Simulation summary

At the GGA-PBE level, pentasodium aluminate (No. 59) shows a formation energy per atom of -1.79 eV/atom.

At the r²SCAN level, K2Au3Si2 (R-3m) shows a magnetic moment of 0.00 μB/atom.

According to constrained RPA (on r2SCAN's bands without spin), FeLiRb2F6 (No. 225) (bands: r2scan) has a constrained-RPA on-site interaction U for the frontier d manifold of 6.5 eV, a cRPA Hund's coupling J for the frontier d bands of 0.53 eV, a U_cRPA/W for the frontier d states of 2.51 and an energy cost of moving an electron between two ions divided by the hopping broadening of its orbitals of 33.11.

At the r²SCAN level, Rb3CrSe4 (Fmm2) shows a formation energy per atom of -1.01 eV/atom.